Simulation summary

1. carbon on oxygen's site in a stack of monoclinic HfO2(010) sandwiched between W(110) electrodes, d = 1.4 Å from the electrode's outermost plane, interface 1, 1 Hf + 2 W coordination, 9.4×10¹³ cm^-2: LAK (remark: one site in one model; the defect moves or rebonds away from this site; includes a wider rearrangement of the stack; only its sign was checked against measurements) shift of the electron barrier (positive if the effective work function rises) 0.06 eV